CAM-B3LYP run on Na2O in P-3m1 (remark: doubtful: it includes the strain energy of another functional's geometry) finished: energy relative to the R-3m phase = 76.94 meV/atom
r2SCAN meta-GGA run on Co3Pd2Ni in Imma finished: DOS within ~0.4 eV of E_F = 0.800 states/eV per atom, near-E_F spin polarization = -66.12 %, largest local spin magnetic moment μ_spin = 2.136 μB
r2SCAN meta-GGA run on Cr3Ir in Immm finished: DOS within ~0.2 eV of E_F = 1.020 states/eV per atom, mean Fermi speed = 3.124 10⁵ m/s
HSE12 run on K4Pb4As2SbP in Cm finished: theoretical band gap E_g = 0.78 eV
MS-PBEl run on Y2Cu4As5 in I4/mmm, uniaxial strain ε = +0.8% along [110] finished: DOS within ~0.4 eV of E_F = 0.296 states/eV per atom
HSE06 hybrid DFT run on InGa5Al2P2As6 in Fmm2, -4.5% equibiaxial strain in (001) finished: theoretical minimum direct band gap = 1.800 eV
HSE06 hybrid DFT run on YGe in F-43m finished: theoretical band gap E_g = 0.00 eV [observed: YGe (Cmcm): band gap = 0 eV (metallic, no gap)]
G0W0+BSE run on Ca5Bi2O2 in P4/mmm, under biaxial strain of +3.6% in the (001) plane, other dimensions fixed finished: median energy of optical transitions = 4.345 eV
GGA-PBEsol run on Ti2W3Ni in C2, P = 4 GPa finished: DOS within ~0.2 eV of E_F = 0.960 states/eV per atom
vdW-DF-cx run on BiNb2Te3 in P-3m1 finished: mean atomic volume = 25.1 Å³ per atom
PBE+U run on Eu2Y4FeCu in Pmc21 finished: formation energy = 0.06 eV atom⁻¹
PET-OMat-S (machine-learned potential) run on Ni7Al2 in P-3m1 finished: mean atomic volume = 11.2 Å³ per atom
r2SCAN-L run on SnPt3S8 in P-3m1, at the lattice parameters of SnPt3Se8 finished: theoretical minimum direct band gap = 0.990 eV
optB86b-vdW run on Ta3C in Cmcm finished: DOS within ~0.2 eV of E_F = 0.475 states/eV per atom
HSE06 hybrid DFT run on Sr4AuIn3 in Pmm2 finished: DOS within ~0.2 eV of E_F = 0.596 states/eV per atom
AK13 run on PbZrO3 in Amm2, +1.5% uniaxial strain along [001], other dimensions held finished: hole effective mass (harmonic mean over directions) = 0.800 m_e